Computed values

crystal, symmetry, theory, formation energy [eV per atom]
PdSrTl2, Cmcm, r2SCAN meta-GGA, -0.49